DFT results

* In₂S₂BrI (Pmm2): PET-OMat-S+D3(BJ) (machine-learned potential) volume 28.4 Å³/atom
* Cd₂Hg₂ZnS₅ (I-4m2), -1.5% (001) biaxial strain: PET-OMat-S (machine-learned potential) volume 24.9 Å³/atom